Simulation summary

formula	symmetry	theory	electron mass (in the ab plane) [m_e]	electron mass (along c) [m_e]
tetragonal Cs2TeI2Br4	I4/mmm	r²SCAN+rVV10	0.47	0.26